First-principles data

LDA run on MoSi4Ti (space group F222) (remark: doubtful: it includes the strain energy of another functional's geometry) finished: E_form = -0.59 eV per atom
GGA-PBE run on ScTe2Tl (space group I4/mcm) finished: E_form = -0.77 eV per atom
r²SCAN run on Li4MnCo3O8 (space group R-3m) (remark: doubtful: it includes the strain energy of another functional's geometry) finished: E_form = -1.70 eV per atom
r²SCAN run on Zn2SSe (space group R3m) (remark: doubtful: it includes the strain energy of another functional's geometry) finished: E_form = -0.90 eV per atom
optB88-vdW run on BrCuILi (space group P3m1) finished: E_form = -1.07 eV per atom
GGA-PBE run on YCoS3 (space group Pm-3m) (remark: doubtful: it includes the strain energy of another functional's geometry) finished: E_form = -0.72 eV per atom
GGA-PBE run on AuTaO4 (space group P2/c) finished: E_form = -1.49 eV per atom
GGA-PBE run on GaGeV6 (space group Pm-3) (remark: doubtful: it includes the strain energy of another functional's geometry) finished: E_form = -0.25 eV per atom
GGA-PBE run on MoO5Si (space group Amm2) finished: E_form = -1.91 eV per atom
r²SCAN run on ordered NbAs0.75P0.25 (space group C2) finished: E_form = -0.87 eV per atom
SevenNet-0 (machine-learned potential) run on B2 RuSi finished: E_form = -0.61 eV per atom; vs lab value: RuSi (phase not stated): formation enthalpy -84.098 kJ/mol
PBE+D3(BJ) run on ScSb3Se3Te3 (space group R3m) finished: E_form = -0.46 eV per atom
PET-OMat-S (machine-learned potential) run on HgS (space group P63mc), started as P63mc (form 1) finished: E_form = -0.12 eV per atom; vs lab value: HgS (phase not stated): formation enthalpy -58.16 kJ/mol (298 K)
r2SCAN+rVV10 run on HfTaSiGe (space group Pmm2) (remark: doubtful: it includes the strain energy of another functional's geometry) finished: E_form = -0.29 eV per atom
PET-OMAD-S (machine-learned potential) run on MoN2Zr (space group P-3m1), ordered P-3m1 structure with 8% unlike-atom pairs finished: E_form = -1.01 eV per atom
LDA run on BiSbSe3, sheet (remark: doubtful: it includes the strain energy of another functional's geometry) finished: E_form = -0.23 eV per atom